Calculated properties

## Pt16ZrBi (C2/m)
GGA-PBEsol results
mean distance d_avg of the 12 nearest atoms from the Zr site: 2.796 angstrom